compound & symmetry & method & atomisation energy per atom calculated with diffusion QMC [eV/atom] & experimental value \\
\hline
zinc-blende BeSe & F-43m & diffusion Monte Carlo on cohesion (with LDA's fixed nodes) & 3.96 & cohesive energy = 725 kJ/mol, or 3.76 eV per atom (heats of formation) \\
CdAl2SnAs4 & I-4 & diffusion Monte Carlo on cohesion (with LDA's fixed nodes) & 3.27 & - \\
ordered Ge0.25Si0.75C & I-42m, #121 & diffusion Monte Carlo on cohesion (with LDA's fixed nodes) & 6.23 & - \\
Cs2Ge2SiO7 & Cc, #9 & diffusion Monte Carlo on cohesion (with LDA's fixed nodes) & 5.07 & - \\
Rb4AsBr3 & P21, #4 & diffusion Monte Carlo on cohesion (with LDA's fixed nodes) & 2.92 & - \\